{"compound": "(010) IrRh2In3 surface", "space_group": "#65", "system": "t_film = 19.7 Å", "method": "GGA-PBEsol", "surface formation energy [J/m2]": 1.5}
{"compound": "MgY4Ga3", "space_group": "#123", "system": "Mg-site Zn (ZnMg), 1/4 substitution", "method": "PET-OMAD-S (machine-learned potential)", "substitution energy [eV]": -0.7}